HfPdCu, film, in (110) orientation,, ~7 Å thick, outermost Cu replaced by Zn / PBEsol / density of states within about 0.2 eV of the Fermi level 0.633 states/eV per atom
Ir3Co(100) (No. 44), thickness t = 8.1 Å / HSE12s / density of states within about 0.2 eV of the Fermi level 0.461 states/eV per atom / spin polarisation near the Fermi level -6.55 % / largest spin moment on one atom 2.647 μB
CaZr4Zn5 (P4/mmm) / PBEsol / density of states within about 0.2 eV of the Fermi level 0.484 states/eV per atom
Co2Pt2Ni3(100) (No. 12), thickness t = 4.0 Å / PBEsol+SOC / density of states within about 0.2 eV of the Fermi level 1.436 states/eV per atom / largest spin moment on one atom 1.931 μB / largest orbital moment on one atom, in size 0.138 μB
Zr4PtZn (No. 12) / PBEsol / density of states within about 0.2 eV of the Fermi level 0.700 states/eV per atom
Mg4Pt2Ga3(100) (No. 12), thickness t = 13.6 Å / EV93 / density of states within about 0.2 eV of the Fermi level 0.311 states/eV per atom
ZrNb2Te6 (No. 12), freestanding sheet, 2-layer slab / HSEsol (remark: doubtful: the cells may differ in a second way, such as a distortion that only some of them made, so their differences needn't come from the stated change) / density of states within about 0.2 eV of the Fermi level 0.517 states/eV per atom
CrPd8 (No. 139) / SOGGA (remark: not the ground state) / density of states within about 0.2 eV of the Fermi level 1.701 states/eV per atom / spin polarisation near the Fermi level 40.28 % / largest spin moment on one atom 2.719 μB
Ir8Pd(110) (No. 139), thickness t = 11.5 Å / r2SCAN / density of states within about 0.2 eV of the Fermi level 1.119 states/eV per atom
CoCu3Sn6(001) (No. 14), thickness t = 4.6 Å / HSE06 / density of states within about 0.2 eV of the Fermi level 0.359 states/eV per atom
K2NbCl6(10-10) (No. 164), thickness t = 11.9 Å / PBEsol / density of states within about 0.2 eV of the Fermi level 1.122 states/eV per atom
MgRh4Ge6(001) (No. 121), thickness t = 13.6 Å / optPBE-vdW / density of states within about 0.2 eV of the Fermi level 0.350 states/eV per atom
Zr4TaN4 (No. 87) / PBEsol / density of states within about 0.2 eV of the Fermi level 0.311 states/eV per atom / shear modulus (Hill average) 142.9 GPa / Young's modulus (Hill average) 359.4 GPa / elastic constant C11 483.4 GPa / elastic constant C12 178.2 GPa / elastic constant C13 103.8 GPa
Ti6Pb2O(10-10) (No. 164), thickness t = 20.6 Å / PBEsol / density of states within about 0.2 eV of the Fermi level 1.079 states/eV per atom
NpSe3 (P21/m), sheet, 2 layers / PBEsol+D4 / density of states within about 0.2 eV of the Fermi level 1.615 states/eV per atom / spin polarisation near the Fermi level 100 % / largest spin moment on one atom 3.184 μB
Cu2Al (I41/amd), (001) surface, 11.1 Å film / r2SCAN / density of states within about 0.2 eV of the Fermi level 0.259 states/eV per atom
ZrPt7Ge2(100) (No. 139), thickness t = 8.0 Å / HSE06 / density of states within about 0.2 eV of the Fermi level 0.288 states/eV per atom
V4Rh(001) (No. 12), thickness t = 7.9 Å / HSE06 / density of states within about 0.2 eV of the Fermi level 0.709 states/eV per atom
AuAgCuIn3(110) (No. 12), thickness t = 14.1 Å / HSE06 / density of states within about 0.2 eV of the Fermi level 0.295 states/eV per atom
WIr, film, in (110) orientation,, thickness: approx. 8 Å / TASK / density of states within about 0.2 eV of the Fermi level 0.723 states/eV per atom
MgScNi (P4/mmm) / HSEsol / density of states within about 0.2 eV of the Fermi level 0.496 states/eV per atom
Fe4Pt4Ni(100) (No. 139), thickness t = 12.1 Å / HSE06 / density of states within about 0.2 eV of the Fermi level 0.348 states/eV per atom / spin polarisation near the Fermi level -33.93 % / largest spin moment on one atom 3.460 μB
Ba2Zn(110) (No. 139), thickness t = 11.5 Å / r2SCAN / density of states within about 0.2 eV of the Fermi level 0.993 states/eV per atom
Ca3InGa (Cmcm), (001) surface, 10.5 Å film / HLE17 / density of states within about 0.2 eV of the Fermi level 0.724 states/eV per atom
AuCuSi(110) (No. 216), thickness t = 10.1 Å / vdW-DF3-opt1 (remark: doubtful) / density of states within about 0.2 eV of the Fermi level 0.403 states/eV per atom
LaRuIn4 (Pmma), (001) surface, 22.2 Å film / N12 / density of states within about 0.2 eV of the Fermi level 0.577 states/eV per atom
α-NiS (P63/mmc) / r2SCAN / density of states within about 0.2 eV of the Fermi level 0.642 states/eV per atom
Sc2AlSi2 (P4/mbm), (100) surface, 19.6 Å film / TM / density of states within about 0.2 eV of the Fermi level 0.449 states/eV per atom
Ti3W (Cmcm), (001) surface, 4.4 Å film / r²SCAN+SOC / density of states within about 0.2 eV of the Fermi level 1.480 states/eV per atom
Hf5In2 (No. 12) / LDA / density of states within about 0.2 eV of the Fermi level 0.960 states/eV per atom
YAlSi (No. 189) / HSE06 / density of states within about 0.2 eV of the Fermi level 0.248 states/eV per atom
ScCr2Ga4(101) (No. 139), thickness t = 11.8 Å / r²SCAN+rVV10 / density of states within about 0.2 eV of the Fermi level 0.525 states/eV per atom / spin polarisation near the Fermi level -14.18 %